Formula	Symmetry	Case	Method	Result
SiGe	Imm2	-	GW (G0W0@PBE)	theoretical minimum vertical band gap 1.605 eV
Be2EuSm4Zn3	P4/mmm	-	PBE+U	formation energy -0.07 eV/atom
ZrPtS2Se2	P3m1	+1.5% shear strain between [0001] and [1-100]	PBE+D3(BJ)	mean distance to the closest neighbouring atom 2.535 Å; distance from platinum to the closest atom in its first coordination shell 2.505 Å; first-shell Pt bond distance (max.) 2.509 Å
BaSrZr2O6	Fm-3m	on the lattice of BaCaZr2O6	DFT-r2SCAN	theoretical VBM–CBM gap 3.85 eV